[LDA] Sr/Nb co-doped tetragonal HfO₂ (P42/nmc) with 6.25% Sr and 12.5% Nb on the cation sites, fully relaxed Hf₂₆Nb₄Sr₂O₆₄ supercell, one special quasi-random structure (remark: the same calculation in r2SCAN+rVV10 missed its lab check; the tetragonal cell is distorted, and is tetragonal only on average): E − E_Pca2_1 = 31.6 meV per formula unit
[LAK on r2SCAN geometries] a-InGaZnO₄ (low density, 5.53 g/cc), O atom (bonded to 1 In, 2 Ga and 1 Zn; 3.61 Å from the defect) at two interstitial H from a split H2 (charge 0; as one H on metal and a hydroxyl; the metals nearest to either H are Zn at 1.6 Å, Ga at 2.4 Å, Zn at 2.5 Å, Ga at 2.6 Å and Zn at 2.7 Å) (remark: such values missed their lab check; a learned potential made the glass): ¹⁷O quadrupolar coupling constant C_Q = -3.17 MHz
[a mean-field microkinetic model on r2SCAN+rVV10//rev-vdW-DF2 (worse than guessing on published processes)] thermal ALD of ZrAl₃ from ZrF₄ followed by Al(CH₃)₂Cl and then H₂ on the Al-terminated D023 ZrAl₃(110) surface, doses: 10 Pa for 2 s then 100 Pa for 10 s then 100 Pa for 10 s, with 5 s purges (remark: this model missed its lab check; saturation is unsure, as dense layers rebuild the surface; growth, with solid C favoured; the co-reactant alone keeps depositing its own metal): net areal density of Al atoms added per cycle at 300 °C = 0.87 atoms/nm², net areal density of Zr atoms added per cycle at 300 °C = 0.29 atoms/nm²
[r²SCAN] tetragonal Ta₄N₅ (I4/m, #87), Be_N defect, lowest of the nonequivalent sites, elemental-reference or zero-vacancy-energy bounds for the rich limits, equilibrium with other compounds disregarded (remark: not checked against measurements): solution energy of Be under Ta-rich conditions, relative to bulk Be = 1.03 eV, solution energy of Be under N-rich conditions, relative to bulk Be = 2.59 eV
[r²SCAN] threefold-coordinated Si atom bonded to two Si and one O, close to the HfO₂/Si(001) interface, 0.6 Å into the Si from interface 2, the lower (001) face of Si against HfO2, total charge 0, reaction: Si-H + HF → Si-F + H2 (remark: one path at one site in one model; only H's modes are counted; not checked against measurements): ZPE correction to Ea,fwd with ordinary hydrogen (protium) = -0.079 eV, ZPE correction to Ea,fwd with D in place of H = -0.056 eV, ZPE correction to the reverse activation energy (H) = 0.000 eV, zero-point vibrational energy correction to the reverse activation barrier, deuterium isotope = 0.000 eV, change in reaction energy due to zero-point energy, for hydrogen = -0.079 eV, difference in zero-point energy between products and reactants, with deuterium = -0.056 eV
[r²SCAN] alpha-quartz SiO₂ (P3₂21, #154), (V_O–V_Si) defect complex, global-minimum configuration found for each charge state (remark: depends on the cell's size; not checked against measurements): V_rel (q = -2, EF = VBM) = -60.0 Å³, relaxation volume of the defect with charge -2, electron chemical potential at the CBM = -89.9 Å³, biaxial strain coefficient of the formation energy ((001) plane, tensile strain positive) in charge state -2, Fermi energy at the valence-band maximum = 267 meV/%, strain derivative of the defect formation energy for uniaxial stress along [100] (tensile strain positive), charge state -2, EF at the VBM, minimum over defect orientations = -33 meV/%, upper limit over orientations of the formation energy vs. tensile strain slope, uniaxial stress along [100], charge -2, Fermi energy at the valence band edge = 327 meV/%
[HSE06] interstitial O near the a-Al₂O₃/a-SiO₂ interface, d = 0.9 Å from interface 2 into a-Al₂O₃, bonding: 4 Al (q = +2), 4 Al (q = -2) (remark: one site in one model; the defect moves or rebonds away from this site; this method missed its lab check; includes rebonding): mass-weighted distortion ΔQ (0/-2) = 9.5 amu^½ Å
[r2SCAN-D4/SMD//B3LYP-D4 with no outer waters] aqueous conversion of [V(C2H6O7P2)(H2O)4]⁺ (octahedral, triplet, ligand bound by 2 phosphoryl O, protonated at alcohol O and phosphoryl O ×2) to [V(C2H6O7P2)(H2O)5]⁺ (octahedral, triplet, ligand bound by 1 phosphoryl O, protonated at alcohol O and phosphoryl O ×2), balanced by liquid water; ligand, in any protonation state: 1-hydroxyethane-1,1-diphosphonate (remark: not checked against measurements): standard Gibbs free energy change at 25 °C = 20.3 kJ mol⁻¹
[r²SCAN] Ni2Al3 (P-3m1), Be migration by the vacancy mechanism, on Ni's site, paired with a vacancy of Ni: μ(Be) in the lowest-energy state = 0 Bohr magnetons, defect relaxation volume in the ground state = -1.8 Å³, shortest Be–Al interatomic distance in the most stable configuration = 2.38 Å, shortest Be–Ni interatomic distance in the most stable configuration = 2.60 Å
[ωB97M(2) with measured sublimation enthalpies and rev-vdW-DF2's formation energy of the solid] reaction Mo((CH3)3CN)2(N(CH3)2)2(g) + 2 SiH4(g) → MoSi2(s) + (CH3)3CNH2(g) + CH3C(CH2)CH3(g) + 2 CH3NCH2(g) + 9/2 H2(g) + 1/2 N2(g) (remark: the same calculation in ωB97M-V missed its lab check): enthalpy change of the reaction at 298 K = -0.36 eV
[r2SCAN with semicore states] amorphous Ga₂O₃ (a-Ga₂O₃), O atom (bonded to 3 Ga at 1.89 to 1.92 Å) (the lower in coupling of 2 such), defect-free, melt-quenched sample 8 (remark: such values missed their lab check; a learned potential made the glass): ¹⁷O quadrupolar coupling constant C_Q = 5.59 MHz
[r2SCAN + T-matrix and Boltzmann transport] β-Si₃N₄ (P6₃/m, #176), Pᵢ defect, +2 charge state with 1 unpaired spin, without phonon-carrier scattering, isotropic average (remark: this method missed its lab check on dopants that give free carriers; the defect's scattering is probably a little low; leaves out scattering by the defect's spin or reorientation; this method makes the pure crystal's conductivity far too high; a defect's relative effect may be much too large): defect density required to reduce the lattice thermal conductivity by 10% at 300 K = 7e+18 per cm³, defect density required to reduce the lattice thermal conductivity by 50% at 300 K = 1e+20 per cm³